ScGe₂TaO₆ [P4/mmm] by DFT-PBEsol => lattice constant a 3.971 Å, lattice constant c 8.037 Å, volumetric mass density 6.119 g/cm3, average nearest-neighbour interatomic distance 2.096 Å
AgLaNCl [R3m] by DFT-PBEsol => lattice constant a 3.829 Å, lattice constant c 18.67 Å, volumetric mass density 6.224 g/cm3, average nearest-neighbour interatomic distance 2.583 Å, minimum first-shell coordination distance d_min of Cl 3.008 Å, maximum first-shell bond length around chlorine 3.019 Å
Mo₂Si₅C₇ [R3m], +3% equibiaxial strain in (0001) by DFT-PBEsol => lattice constant a 3.184 Å, lattice constant c 54.80 Å, volumetric mass density 4.311 g/cm3, average nearest-neighbour interatomic distance 1.924 Å, minimum first-shell coordination distance d_min of Si 1.888 Å, maximum first-shell bond length around silicon 1.935 Å
TiZrPb₂O₆ [Fm-3m] by DFT-PBE => lattice constant a 8.138 Å, volumetric mass density 8.003 g/cm3, average nearest-neighbour interatomic distance 2.169 Å
La2NiSiS6 [P4/mmm], at 10 GPa by DFT-PBEsol => lattice constant a 4.409 Å, lattice constant c 8.774 Å, volumetric mass density 5.423 g/cm3, average nearest-neighbour interatomic distance 2.364 Å, minimum first-shell coordination distance d_min of S 2.190 Å, maximum first-shell bond length around sulfur 2.204 Å
zinc-blende ScN, external pressure of 4.5 GPa by DFT-PBE => lattice constant a 4.846 Å, volumetric mass density 3.442 g/cm3, average nearest-neighbour interatomic distance 2.098 Å, mean Sc-site bond distance (CN = 4) 2.098 Å; vs experimental value: ScN (Fm-3m) at ambient pressure: density 4.2 g/cm³
Al₂InSc₃N₆ [P3m1], external pressure of 2 GPa by DFT-PBEsol => lattice constant a 3.082 Å, lattice constant c 15.10 Å, volumetric mass density 5.181 g/cm3, average nearest-neighbour interatomic distance 2.160 Å, minimum first-shell coordination distance d_min of Sc 2.182 Å, maximum first-shell bond length around scandium 2.207 Å
Co₃Ru₂Si₁₀ [I4/mmm] by DFT (LDA) => lattice constant a 3.723 Å, lattice constant c 28.57 Å, volumetric mass density 5.535 g/cm3, average nearest-neighbour interatomic distance 2.319 Å
19H-SiC by DFT-PBE => lattice constant a 3.099 Å, lattice constant c 48.18 Å, volumetric mass density 3.156 g/cm3, average nearest-neighbour interatomic distance 1.898 Å, minimum first-shell coordination distance d_min of Si 1.897 Å, maximum first-shell bond length around silicon 1.907 Å; vs experimental value: a = 3.073, c = 47.75 Å (α, 19-layer); SiC (phase not stated): density 3.2 g/cm³ (fibre)
CdHgBr4 [P-4m2], +2% biaxial strain in the (001) plane by PBE+D3(BJ) => lattice constant a 4.257 Å, lattice constant c 11.02 Å, volumetric mass density 5.262 g/cm3, average nearest-neighbour interatomic distance 2.654 Å, minimum first-shell coordination distance d_min of Hg 2.670 Å, maximum first-shell bond length around mercury 2.670 Å
PbBi2Se4, sheet by DFT-r2SCAN => lattice constant a 4.208 Å, average nearest-neighbour interatomic distance 2.946 Å, thickness between the outermost atoms 10.60 Å, minimum first-shell coordination distance d_min of Pb 3.059 Å, maximum first-shell bond length around lead 3.059 Å
wurtzite LiF by DFT-PBEsol => lattice constant a 3.098 Å, lattice constant c 4.802 Å, volumetric mass density 2.159 g/cm3, average nearest-neighbour interatomic distance 1.864 Å, minimum first-shell coordination distance d_min of Li 1.864 Å, maximum first-shell bond length around lithium 1.875 Å; vs experimental value: LiF (Fm-3m): density 2.646 g/cm³ (single crystal, extrapolated to 0 K)
V₂NbTiN₄ [P3m1], -1.5% equibiaxial strain in (0001) by DFT-PBEsol => lattice constant a 3.416 Å, lattice constant c 8.322 Å, volumetric mass density 5.896 g/cm3, average nearest-neighbour interatomic distance 1.972 Å, minimum first-shell coordination distance d_min of V 1.971 Å, maximum first-shell bond length around vanadium 2.134 Å
Al₈AsP₃Sb₄ [R3m], +2% axial strain in the [11-20] direction by DFT-PBEsol => lattice constant a 8.253 Å, lattice constant c 20.25 Å, volumetric mass density 3.585 g/cm3, average nearest-neighbour interatomic distance 2.464 Å, minimum first-shell coordination distance d_min of P 2.381 Å, maximum first-shell bond length around phosphorus 2.501 Å
Al₂GaIn₃Sb₆ [Cm], +1.2% axial strain in the [100] direction by DFT-PBEsol => lattice constant a 15.04 Å, lattice constant b 4.478 Å, lattice constant c 12.63 Å, volumetric mass density 5.186 g/cm3, average nearest-neighbour interatomic distance 2.709 Å, minimum first-shell coordination distance d_min of In 2.784 Å
Nb₂Ta₃C₅ [I4/mmm] by DFT-PBE => lattice constant a 3.170 Å, lattice constant c 22.39 Å, volumetric mass density 11.65 g/cm3, average nearest-neighbour interatomic distance 2.233 Å